Computed values

compound & symmetry & case & theory & remark & result \\
\hline
BaPbIn4O8 & P2/m & - & r²SCAN & - & atomic volume 16.6 Å3/atom \\
TaRhNi2 & Amm2 & neutral Ni vacancy defect (site 1 of 3), 32-atom supercell, elemental reference states & r2SCAN+rVV10 & - & formation enthalpy 2.12 eV \\
KSrNb2O6 & Cmmm & B substituting for O (site 2 of 2), 1 in 18 & r²SCAN & - & N(E) within ~0.4 eV of EF 0.198 states/eV per atom \\
HgZn3S4 & P-43m & - & DD-RSH-CAM & - & theoretical largest energy gap near the Fermi level 2.901 eV; theoretical HOMO-LUMO energy gap ΔEHL 2.901 eV \\
Mg2LaPd2 & I4/mmm & - & PBEsol+SOC & - & N(E) within ~0.4 eV of EF 0.511 states/eV per atom \\
Ti4Ni2P3 & Amm2 & (010) surface, d_slab = 10.7 Å & HSEsol & doubtful: the smearing may have much effect on the result & E_vac − EF 3.60 eV \\
AgBS2 & C2/c & (001) surface, d_slab = 11.6 Å & PBEsol+D3(BJ) & doubtful: it includes the strain energy of another functional's geometry & specific surface energy 0.61 J/m² \\
Sr3Al2SnGe & Imm2 & neutral Ge vacancy defect, 35-atom supercell, elemental reference states & HSE & doubtful: it includes the strain energy of another functional's geometry & formation enthalpy 2.63 eV \\
cubic Rb3Bi & - & (110) surface, d_slab = 6.3 Å & r2SCAN+SOC & doubtful & E_vac − EF 2.07 eV \\
Hg3Zn3S2Se4 & P3m1 & neutral Hg antisite on the Zn site (site 3 of 3), 48-atom supercell, elemental reference states & GGA-PBEsol & - & formation enthalpy 1.03 eV \\
SrCoRuGe2 & I-4m2 & (100) surface, d_slab = 4.1 Å & PBEsol+SOC & doubtful: it includes the strain energy of another functional's geometry & specific surface energy 1.54 J/m² \\
HfZrSn & Pnma & - & GGA-PBEsol & - & atomic volume 21.3 Å3/atom \\
wolframite-type ScNbO4 & P2/c & Ru incorporated on the Sc sublattice, on 1 of 4 sublattice sites & LDA & - & net magnetic moment of the simulation cell (spin only) 1 μ_B; maximum site-projected spin moment 0.740 μ_B \\
Mn3Al2B2 & Cmmm & (100) surface, 5.7 Å film & HSE & doubtful: it includes the strain energy of another functional's geometry & specific surface energy 1.76 J/m² \\
ScSb & P63/mmc & (11-20) surface, d_slab = 4.1 Å & GGA-PBEsol & - & electron affinity χ 4.78 eV \\
Hf4Ta4Mn3Ru5 & P-43m & - & HSE & doubtful: it includes the strain energy of another functional's geometry & ΔEf -0.35 eV per atom \\
LaYBiTe & R3m & P substituting for Te, 1 in 7 & GGA-PBEsol & - & N(E) within ~0.4 eV of EF 0.422 states/eV per atom \\
Sc3RhAu2 & P4/mmm & neutral Rh vacancy, 24-atom cell & HISS & - & N(E) within ~0.4 eV of EF 0.494 states/eV per atom \\
Ta4Mn5Al & P4/mmm & neutral Ta vacancy (8-fold site), 40-atom cell, from the pure elements & SOGGA & doubtful: it includes the strain energy of another functional's geometry & formation enthalpy 5.42 eV \\
ordered In0.2Ga0.2Al0.6Sb & Imm2 & (010) surface, d_slab = 4.4 Å & GGA-PBEsol & - & specific surface energy 0.49 J/m² \\
ordered ZnS0.25Se0.75 & P3m1 & (11-20) surface, d_slab = 3.9 Å & PET-OMat-S (machine-learned potential) & - & specific surface energy 0.22 J/m² \\
monoclinic LaTaO4 & - & - & B1WC & - & theoretical largest energy gap near the Fermi level 4.843 eV; theoretical HOMO-LUMO energy gap ΔEHL 4.843 eV \\
BaPtGa & P4/nmm & - & GGA-PBEsol & - & ΔEf -0.72 eV per atom \\
Hf2V3Pt & R-3m & Pd incorporated on the Pt sublattice, on 1 of 4 sublattice sites & optB88-vdW & doubtful: it includes the strain energy of another functional's geometry & energy of substitution 1.28 eV \\